First-principles data

PBE gives orthorhombic WTiO4 (Cmmm) (remark: doubtful: it includes the strain energy of another functional's geometry) a formation energy per atom of -2.4 eV/atom.

PBEsol gives tetragonal Ba2CoZnS4 (P4/mmm) a formation energy per atom of -1.2 eV/atom.

WC gives InGaSe3 (P63/mmc) (remark: doubtful: it includes the strain energy of another functional's geometry) a formation energy per atom of -0.4 eV/atom.

WC predicts that trigonal Mo2VN3 (P-3m1) (under 1.5 GPa pressure) has a calculated band gap E_g of 0.0 eV.

MACE-MPA-0 (machine-learned potential) predicts that InAlO3 (Cm) (+1% biaxial strain in the (010) plane) has a cell volume per atom of 12 Å³/atom.

PW91 predicts that orthorhombic HfTa3Si4 (Pmma) (under 1.5 GPa pressure) has a calculated band gap E_g of 0.0 eV.

PET-OMat-S (machine-learned potential) gives tetragonal Pb3Sn2S7 (I4/mmm) (remark: without LO-TO splitting) a highest Γ-point phonon frequency of 337 cm⁻¹.

PBE predicts that Ge3Si3N8 (P-6) (-1% biaxial strain in the (0001) plane) has a lattice parameter along the a axis of 7.812 Å, a cell length c of 3.030 Å, a ρ of 4.295 g cm⁻³, an avg. NN distance r_NN of 1.768 Å, a shortest bond length from N to its first coordination sphere of 1.733 Å and a first-shell N bond distance (max.) of 1.859 Å.